{"formula": "amorphous In-Ga oxide (In:Ga = 2:1)", "case": "O atom (bonded to 2 In and 1 Ga at 1.95 to 2.25 Å), defect-free, quenched sample 2", "xc": "LAK on r²SCAN geometries", "remark": "such values missed their lab check; a learned potential made the glass", "nuclear quadrupole coupling constant C_Q of ¹⁷O [MHz]": -5.44}
{"formula": "Ga-Zn-O in the amorphous phase (Ga:Zn at. ratio 2:1)", "case": "O atom (bonded to 1 Ga and 2 Zn at 1.81 to 1.94 Å), pristine structure from quench run 1", "xc": "HSE06 on r²SCAN geometries", "remark": "such values missed their lab check; a learned potential made the glass", "nuclear quadrupole coupling constant C_Q of ¹⁷O [MHz]": 5.28}
{"formula": "In-Ga-O in the amorphous phase (In:Ga at. ratio 1:1)", "case": "O atom (neighbours Ga at 1.86 Å (which has 5 O), Ga at 1.88 Å (6 O), In at 2.07 Å (4 O); 3.52 Å from the defect) at an O vacancy (charge 0; the missing O was bonded to 1 In and 3 Ga; nearest metals In at 1.5 Å, Ga at 1.6 Å, Ga at 2.7 Å, Ga at 2.7 Å and Ga at 3.1 Å)", "xc": "HSE06 on r²SCAN geometries", "remark": "such values missed their lab check; a learned potential made the glass; includes a lasting rearrangement of the glass", "nuclear quadrupole coupling constant C_Q of ¹⁷O [MHz]": 4.43, "EFG asymmetry parameter η": 0.34}
{"formula": "In-Ga-O in the amorphous phase (In:Ga at. ratio 1:2)", "case": "O atom (bonded to 2 In and 1 Ga; 2.19 Å from the defect) at an O vacancy holding one H (charge -1; as H on metal; the missing O was bonded to 4 In; nearest metals In at 2.0 Å, In at 2.1 Å, In at 2.2 Å, In at 2.8 Å and Ga at 3.3 Å)", "xc": "DFT (r2SCAN)", "remark": "such values missed their lab check; a learned potential made the glass; metals trap two of the electrons, and in HSE06 such forms are almost never as stable as charge +1", "nuclear quadrupole coupling constant C_Q of ¹⁷O [MHz]": 5.33, "EFG asymmetry parameter η": 0.54}
{"formula": "In2O3 in the amorphous state", "case": "O atom (bonded to 4 In; 3.58 Å from the defect) at interstitial H (charge -1; as a hydroxyl; nearest metals In at 2.4 Å, In at 2.5 Å, In at 2.6 Å, In at 2.8 Å and In at 3.1 Å)", "xc": "DFT (r2SCAN)", "remark": "such values missed their lab check; a learned potential made the glass; the structure isn't a minimum in HSE06; metals trap two of the electrons, and in HSE06 such forms are almost never as stable as charge +1; includes a lasting rearrangement of the glass; the sign means little, as η is near 1", "nuclear quadrupole coupling constant C_Q of ¹⁷O [MHz]": -2.01, "EFG asymmetry parameter η": 0.96}
{"formula": "amorphous In-Ga-Zn oxide (In:Ga:Zn = 5:1:3)", "case": "O atom (bonded to 2 In, 1 Ga and 1 Zn; 3.22 Å from the defect) at an O vacancy (charge +2; the missing O was bonded to 2 In, 1 Ga and 1 Zn; nearest metals In at 2.3 Å, In at 2.3 Å, Zn at 2.5 Å, Ga at 2.9 Å and In at 3.3 Å)", "xc": "LAK on r²SCAN geometries", "remark": "such values missed their lab check; a learned potential made the glass; the structure isn't a minimum in HSE06; includes a lasting rearrangement of the glass", "nuclear quadrupole coupling constant C_Q of ¹⁷O [MHz]": 2.41}
{"formula": "amorphous InGaZnO4 (cooled at 3 K/ps)", "case": "O atom (bonded to 2 In, 1 Ga and 1 Zn; 3.35 Å from the defect) at interstitial H (charge +1; as a hydroxyl; nearest metals Ga at 2.3 Å, Ga at 2.4 Å, In at 2.6 Å, Ga at 3.0 Å and Ga at 3.0 Å)", "xc": "HSE06 on r²SCAN geometries", "remark": "such values missed their lab check; a learned potential made the glass", "nuclear quadrupole coupling constant C_Q of ¹⁷O [MHz]": 2.16}
{"formula": "amorphous mixed oxide of indium, gallium and zinc in the atomic proportions 3:2:1", "case": "O atom (bonded to 1 In and 2 Ga; 3.64 Å from the defect) at interstitial H (charge -1; as a hydroxyl; nearest metals Zn at 2.3 Å, Ga at 2.5 Å, In at 2.7 Å, In at 2.7 Å and In at 2.7 Å)", "xc": "LAK on r²SCAN geometries", "remark": "such values missed their lab check; a learned potential made the glass; it may ionize in a larger cell; metals trap two of the electrons, and in HSE06 such forms are almost never as stable as charge +1; includes a lasting rearrangement of the glass", "nuclear quadrupole coupling constant C_Q of ¹⁷O [MHz]": 3.17}
{"formula": "amorphous mixed oxide of indium, gallium and zinc in the atomic proportions 1:1:4", "case": "O atom (bonded to 2 Ga and 2 Zn; 2.75 Å from the defect) at an O vacancy holding one H (charge -1; as H on metal; the missing O was bonded to 2 Ga and 1 Zn; nearest metals Ga at 1.8 Å, Zn at 1.9 Å, Ga at 2.7 Å, Ga at 3.1 Å and Ga at 3.4 Å)", "xc": "HSE06 on r²SCAN geometries", "remark": "such values missed their lab check; a learned potential made the glass; it may ionize in a larger cell; metals trap two of the electrons, and in HSE06 such forms are almost never as stable as charge +1", "nuclear quadrupole coupling constant C_Q of ¹⁷O [MHz]": 3.91}
{"formula": "amorphous Ga2O3", "case": "O atom (neighbours Ga at 1.90 Å (which has 5 O), Ga at 1.97 Å (3 O), Ga at 2.17 Å (5 O); 3.02 Å from the defect) at interstitial H (charge -1; as H on metal; nearest metals Ga at 1.5 Å, Ga at 2.3 Å, Ga at 3.0 Å, Ga at 3.4 Å and Ga at 3.5 Å)", "xc": "HSE06 on r²SCAN geometries", "remark": "such values missed their lab check; a learned potential made the glass; usually not the lowest form at this charge; includes a lasting rearrangement of the glass", "nuclear quadrupole coupling constant C_Q of ¹⁷O [MHz]": 3.90, "EFG asymmetry parameter η": 0.53}
{"formula": "amorphous mixed oxide of indium, gallium and zinc in the atomic proportions 2:2:1", "case": "O atom (bonded to 2 In, 1 Ga and 1 Zn at 1.86 to 2.26 Å), pristine structure from quench run 5", "xc": "DFT (r2SCAN)", "remark": "such values missed their lab check; a learned potential made the glass", "nuclear quadrupole coupling constant C_Q of ¹⁷O [MHz]": -4.66, "EFG asymmetry parameter η": 0.32}
{"formula": "amorphous mixed oxide of indium, gallium and zinc in the atomic proportions 2:1:3", "case": "O atom (bonded to 2 In and 2 Zn at 1.94 to 2.25 Å), pristine structure from quench run 1", "xc": "DFT (r2SCAN)", "remark": "such values missed their lab check; a learned potential made the glass", "nuclear quadrupole coupling constant C_Q of ¹⁷O [MHz]": 2.66, "EFG asymmetry parameter η": 0.65}
{"formula": "amorphous mixed oxide of indium, gallium and zinc in the atomic proportions 4:2:3", "case": "O atom (bonded to 2 In, 1 Ga and 1 Zn; 4.00 Å from the defect) at an O vacancy holding two H (charge +2; as one H on metal and a hydroxyl; the missing O was bonded to 3 In; nearest metals In at 2.1 Å, In at 2.5 Å, Zn at 2.8 Å, In at 2.9 Å and Zn at 3.4 Å)", "xc": "DFT (r2SCAN)", "remark": "such values missed their lab check; a learned potential made the glass", "nuclear quadrupole coupling constant C_Q of ¹⁷O [MHz]": -2.73, "EFG asymmetry parameter η": 0.37}
{"formula": "amorphous In-Ga-Zn oxide (In:Ga:Zn = 1:2:1)", "case": "O atom (bonded to 3 In and 1 Ga; 3.81 Å from the defect) at interstitial H (charge +1; as a hydroxyl; nearest metals Zn at 2.5 Å, Zn at 2.5 Å, Zn at 2.5 Å, Ga at 3.2 Å and Ga at 3.2 Å)", "xc": "HSE06 on r²SCAN geometries", "remark": "such values missed their lab check; a learned potential made the glass", "nuclear quadrupole coupling constant C_Q of ¹⁷O [MHz]": -3.08}
{"formula": "amorphous In-Ga oxide (In:Ga = 3:1)", "case": "O atom (bonded to 4 In at 2.03 to 2.50 Å), defect-free, quenched sample 3", "xc": "DFT (r2SCAN)", "remark": "such values missed their lab check; a learned potential made the glass", "nuclear quadrupole coupling constant C_Q of ¹⁷O [MHz]": 3.44, "EFG asymmetry parameter η": 0.28}
{"formula": "amorphous In-Zn oxide (In:Zn = 1:3)", "case": "O atom (bonded to 4 Zn at 1.89 to 1.96 Å), defect-free, quenched sample 4", "xc": "r²SCAN with semicore states", "remark": "such values missed their lab check; a learned potential made the glass", "nuclear quadrupole coupling constant C_Q of ¹⁷O [MHz]": -0.75}